Computed values

We ran r²SCAN + T-matrix and Boltzmann transport on interstitial H in ZnInGaO4 in R3m (ordered model, charge +1, no free-carrier scattering, 1e20 defects/cm³) (remark: this method missed its lab check on dopants that give free carriers; the defect's scattering is probably a little low; the real, disordered material conducts heat much less well; rough, as an atom is too loosely held to be harmonic) and found that its mean phonon-defect scattering rate at 1.5 THz (force-constant perturbation only) is 13 ns⁻¹. When a Pb_C center in 3C-CSi (charge +3, 3 unpaired electrons, no free-carrier scattering, 1e20 defects/cm³) is calculated with HSE06 (partly with r²SCAN force constants) + T-matrix and Boltzmann transport (remark: the same calculation in r2SCAN missed its lab check on dopants that give free carriers; the defect's scattering is probably a little low; leaves out scattering by the defect's spin or reorientation; from a small supercell, whose images affect the defect strongly), the mean phonon-defect scattering rate at 2 THz (force-constant perturbation only) is 0.30 ns⁻¹, the mean phonon-defect scattering rate at 3 THz (force-constant perturbation only) is 1.6 ns⁻¹, the mean phonon-defect scattering rate at 4 THz (force-constant perturbation only) is 6.0 ns⁻¹, the mean phonon-defect scattering rate at 6 THz (force-constant perturbation only) is 240 ns⁻¹, the mean phonon-defect scattering rate at 8 THz (force-constant perturbation only) is 180 ns⁻¹ and the mean phonon-defect scattering rate at 12 THz (force-constant perturbation only) is 140 ns⁻¹.